Simulation summary

h-boron nitride, nearest-neighbor v_N–C_B pair, spin-1/2 center in the +1 charge state, approximate point group C2v, lattice fixed to experiment | HSE | net spin magnetization summed over all B sites 0.35 electrons | net spin magnetization summed over all C sites 0.58 electrons | net spin magnetization summed over all N sites 0.07 electrons